HISS predicts that an H interstitial near the Al2O3/GaN(0001) interface (3.7 Å into amorphous Al2O3 from interface 1, Ga face (0001) of GaN against Al2O3, bonded to 1 O at charge +1 and to 2 Al at charge -1) (remark: one site in one model; a metastable level in HSE06; the same calculation in HSE06 missed its lab check) has a transition level above valence band of GaN (0/-1) of 1.21 eV.